Simulation summary

| compound | symmetry | system | method | net magnetic moment [μB per atom] |
|---|---|---|---|---|
| AlB2-type chromium diboride | P6/mmm | -1.5% biaxial strain in the (0001) plane | LDA (VWN) | 0.19 |
| Li2MnSiSe4 | I-42m | +2.25% biaxial strain in the (001) plane | PBEsol+SOC | 0.62 |